Calculated properties

| Crystal | Symmetry | Functional | Energy of formation [eV/atom] |
|---|---|---|---|
| Sr2Sn3O8 | No. 12 | DFT-r2SCAN | -2.32 |